DFT results

polar orthorhombic HfO2(001) thin film (space group Pca2_1) with cobalt-terminated CoSi2(001) top and bottom electrodes shorted together, 8 cation layers thick, fluorite-type CoSi2 strained to match the film, abrupt interfaces, single domain, polarization relative to cubic fluorite / self-consistent HSE06 on r2SCAN+rVV10 geometries (remark: the same calculation in HSE06 missed its lab check; the electrode is strained by up to 5.6%; sensitive to the k-mesh; a hybrid is unreliable in the metal) / hole barrier (interface that the polarization points toward): 2.19 eV
short-circuited VN(111)/HfO2(001)/VN(111) capacitor with a polar Pca2_1 film and N-terminated electrodes, 8 cation layers, rock-salt VN strained to match the film, abrupt interfaces, single domain, polarization referenced to cubic fluorite / RPBE on r2SCAN+rVV10 geometries (remark: the same calculation in HSE06 missed its lab check; an electrode reconstructed) / hole barrier (interface that the polarization points toward): 0.51 eV